Simulation summary

rev-vdW-DF2 predicts that a 5-layer stack of WSe2 in AbA CaC AbA BaB AbA stacking (atomic planes listed from the bottom, A/B/C for anions and a/b/c for cations) (remark: not checked against measurements) has a lattice constant (fixed at the monolayer value) of 3.299 angstrom, a binding energy per pair of adjacent layers of 22.79 meV/Å², an electrostatic potential jump from the vacuum below to the vacuum above of 0.0 mV and a P_2D (out of plane, positive upward) of 0.000 pC/m.